DFT results

| compound | space group | theory | remark | result |
|---|---|---|---|---|
| cubic TiN (100)/loellingite FeAs2 (101) junction | - | r2SCAN+rVV10 | - | shortest nearest-neighbour distance across the interface 1.95 Å; dipole-induced potential shift at the interface -1.75 eV |
| fcc Cu (111)/rhombohedral RhF3 (0001) junction, fit 3 | - | r2SCAN+rVV10 | this method failed a lab check: work of separation | work per unit area to separate the interface into two free surfaces 2.14 J/m² |
| a-HfSiO4 covered by Ca3W | - | r2SCAN | a learned potential made the glass; this method failed a lab check: effective work function on HfO₂ | effective work function 3.53 eV |
| Si0.53125Ge0.46875/Si0.21875Ge0.78125 on Si0.53125Ge0.46875(001) | - | HSE06 with spin–orbit coupling | - | ΔEc (Si0.21875Ge0.78125 relative to Si0.53125Ge0.46875) 0.170 eV; ΔEv (Si0.53125Ge0.46875 relative to Si0.21875Ge0.78125) -0.329 eV; calculated Eg(Si0.53125Ge0.46875) 0.975 eV; calculated Eg(Si0.21875Ge0.78125) 0.816 eV |
| Hf3NiSi3 | C2/m | r2SCAN | - | negative of the reaction energy with solid Cu 0.20 eV per Cu atom; first-step mass gain due to Cu uptake 3.3 % |
| orthorhombic InVO4 (011)/orthorhombic Ta3N5 (110) junction | - | r2SCAN+rVV10 | - | work per unit area to separate the interface into two free surfaces 1.39 J/m²; shortest nearest-neighbour distance across the interface 2.06 Å; dipole-induced potential shift at the interface 0.290 eV |
| cubic CoAl2O4 (100)/c-BN (100) junction | - | r2SCAN+rVV10 | - | work per unit area to separate the interface into two free surfaces 4.18 J/m²; shortest nearest-neighbour distance across the interface 1.47 Å; dipole-induced potential shift at the interface -2.41 eV |
| R-3c LaAlO3(10-14) on Pnma LaCrO3(001) | - | r2SCAN+rVV10 | - | work per unit area to separate the interface into two free surfaces 3.77 J/m²; shortest nearest-neighbour distance across the interface 1.90 Å; dipole-induced potential shift at the interface -0.0396 eV |
| NiAs-type RhTe (10-10)/orthorhombic ScAlN2 (110) [wurtzite (10-10)] junction | - | r2SCAN+rVV10 | - | shortest nearest-neighbour distance across the interface 2.06 Å; dipole-induced potential shift at the interface 1.36 eV |
| C49-TiSi2 contact on ZnSe (001) | - | r2SCAN with HSE06 band edges | this method failed a lab check: a barrier's change between two contacts on one III–V crystal; this method failed a lab check: a barrier's change between two nitrides or other such compounds on Si or Ge | Schottky barrier height for electrons 0.869 eV; Schottky barrier height for holes 1.42 eV |
| P-3m1 Ge2As2Te5(0001) on P63/mmc BaAgSb(0001) | - | r2SCAN+rVV10 with HSE06 band edges | - | ΔEv (Ge2As2Te5 relative to BaAgSb) -0.832 eV; ΔEc (Ge2As2Te5 relative to BaAgSb) -0.736 eV |
| Fm-3m Mg2Sn(111) on Pm-3m KMgF3(100) | - | r2SCAN+rVV10 | - | work per unit area to separate the interface into two free surfaces 0.678 J/m²; shortest nearest-neighbour distance across the interface 2.07 Å; dipole-induced potential shift at the interface 1.23 eV |